First-principles data

Task: estimate the SevenNet-l3i5 (machine-learned potential) result for Hf2S (dihafnium sulfide) [P6_3/mmc] (-1.2% axial strain in the [11-20] direction).
Answer: cell volume per atom 19.4 Å^3/atom

Q: What does DFT (LDA) give for LiPbIrH6 [F-43m] (remark: doubtful)?
A: The directionally averaged hole effective mass (harmonic mean) is 1.635 m0.

Task: estimate the DFT (LDA) result for LaIrCu [Imma].
Answer: heat of formation -0.48 eV per atom

Task: estimate the TM result for RbCN [Pmmn].
Answer: calculated Eg (direct) 5.421 eV